Simulation summary

GGA-PBEsol gives the band of the antisymmetric Si-C stretch of CH3 bonded to Si (mixed with the rock of CH3 bonded to Si; one mode per cell) at the reacting site before the step O-SiMe3* + ZnEt2 → O-ZnEt* + SiMe3Et (earlier: SiMe3(NMe2) binds at O-H and loses NMe2 as HNMe2) on hydroxylated α-cristobalite SiO<sub>2</sub>(101) (single silanols, 4.9 OH/nm²) (lateral cell size 1.6 nm²) a mean length of the stretching bonds of 1.865 Å.
r2SCAN+rVV10 gives the band of the Hf-N stretch of N bonded to two C and Hf (mixed with the rock of CH3 bonded to N; 2 modes per cell) at the reacting site after the step N-H* + Hf(NMe2)4 → N-Hf(NMe2)3* + HNMe2 on β-Si<sub>3</sub>N<sub>4</sub>(10-10) with NH<sub>2</sub> and NH coverages of 4.5 and 4.5 nm⁻² (lateral cell size 1.3 nm²) (remark: the product may have lower forms) a mean length of the stretching bonds of 2.059 Å and a Cartesian force constant between the bond's two atoms (along the bond) of 16.1 eV/Å².
rev-vdW-DF2 gives the band of the symmetric Mo-C stretch of C bonded to three Mo, O and Ru (mixed with the skeletal bend at C bonded to three Mo, O and Ru; symmetric Ru-C stretch of C bonded to three Mo, O and Ru; the higher in wavenumber of 2 such; one mode per cell) at the reacting site after the step Ru(dmbd)(CO)3 → Ru(dmbd)(CO)2* + CO* (dmbd = 2,3-dimethylbutadiene) on pristine Mo(110) slab (lateral cell size 1.1 nm²) (remark: the product may have lower forms) a mean length of the stretching bonds of 2.207 Å.
r2SCAN+rVV10 gives the band of the Mo-O stretch of OH bonded to Hf and Mo (one mode per cell) at the reacting site after the step O-MoF5* + H2O → O-MoF4(OH)* + HF (earlier: MoF6 binds at O-H and loses F as HF) on hydroxylated m-HfO<sub>2</sub>(-111) surface (OH coverage: 2.3 nm⁻² terminal, 2.3 nm⁻² bridging) (lateral cell size 1.3 nm²) (remark: other bonds also changed, which the equation doesn't show; the product may have lower forms) a mean length of the stretching bonds of 2.009 Å, a Cartesian force constant between the bond's two atoms (along the bond) of 11.0 eV/Å² and a share of the named motion in the band of 24 %.
rev-vdW-DF2 predicts that the band of the symmetric Rh-O stretch of OH bonded to three Rh (one mode per cell) at the reacting site after the step H2O → OH* + H* (H2O dissociates at a bond to H) on pristine Rh(111) slab (lateral cell size 1.0 nm²) (remark: the product may have lower forms) has a mean length of the stretching bonds of 2.145 Å.
r2SCAN+rVV10 predicts that the band of the Si-O stretch of OH bonded to Si (one mode per cell) at the reacting site after the step O-H* + MoO2Cl2 → O-MoO2Cl* + HCl on dimerized Si(100)-(2×1) slab with one Si–OH and one Si–H bond per dimer (all Si–OH on the same side of the row) (lateral cell size 1.2 nm²) (remark: the product may have lower forms) has a mean length of the stretching bonds of 1.676 Å and a Cartesian force constant between the bond's two atoms (along the bond) of 21.7 eV/Å².
r2SCAN+rVV10 predicts that the band of the C-H stretch of CH3 bonded to Ru and Si (the higher in wavenumber of 2 such; 2 modes per cell) at the reacting site after the step SiHMe3 → SiMe3* + H* on bare Ru(0001) (1.0 nm² cell) (remark: the product may have lower forms) has a mean length of the stretching bonds of 1.095 Å and a Cartesian force constant between the bond's two atoms (along the bond) of 30.2 eV/Å².
GGA-PBEsol predicts that the band of the O-H stretch of OH bonded to Ga (one mode per cell) at the reacting site before the step O-H* + O-AlMe2* → (O)2AlMe* + CH4 (earlier: AlMe3 monomer binds at O-H and loses Me as CH4) on amorphous InGaZnO<sub>4</sub> with a surface OH density of 6.9 nm⁻² (lateral cell size 1.2 nm²) (remark: one small patch, and a learned potential made the glass) has a mean length of the stretching bonds of 0.973 Å.
r2SCAN+rVV10 predicts that the band of the symmetric N-C stretch of CH3 bonded to N (3 modes per cell) at the reacting site after the step N-H* + Hf(NMe2)4 → N-Hf(NMe2)3* + HNMe2 on NH<sub>2</sub>/H-terminated AlN(10-10) (one NH<sub>2</sub> on each surface Al, one H on each surface N) (lateral cell size 0.9 nm²) (remark: the product may have lower forms) has a mean length of the stretching bonds of 1.448 Å.